DFT results

Q: What does rev-vdW-DF2 give for Cu_2 on Cl-terminated Si(100)-(2×1), one Cl per dimer atom (adsorbed without reacting with the surface) (remark: the same calculation in r2SCAN+rVV10 missed its lab check; an atom lies within the surface; rests on an intact structure that is metastable against reacting with the surface)?
A: The flat-lying to heaped or upright conversion energy is -0.02 eV.